First-principles data

PBEsol predicts that trigonal Sr$_{3}$FeBi$_{2}$O$_{9}$ (No. 164) has a theoretical band gap of 0.0 eV.
PBEsol+DMFT predicts that rhombohedral MoGaO$_{2}$ (No. 166) has a theoretical band gap of 0.0 eV.
LDA (VWN) predicts that cubic ordered Ge$_{0.5}$Si$_{2.5}$N$_{4}$ (No. 216) has a theoretical band gap of 3.4 eV.
HSE06+D3 gives monoclinic C$_{4}$H$_{6}$N$_{6}$O$_{3}$ (No. 15) (at a pressure of 3 GPa) a theoretical band gap of 3.5 eV.
PBEsol+SOC predicts that Fe7RhNi2 (P3m1) (remark: doubtful) has a theoretical band gap of 0.0 eV.
DD-r²SCANH gives orthorhombic Cd$_{4}$MgZnSe$_{4}$Te$_{2}$ (No. 25) (at a pressure of 3 GPa) a theoretical band gap of 2.1 eV.
r²SCANh gives orthorhombic aluminium tetraoxycarbide (No. 36) a theoretical band gap of 5.1 eV.
HSE06 gives Pt2PbSn (Fdd2) a theoretical band gap of 0.0 eV.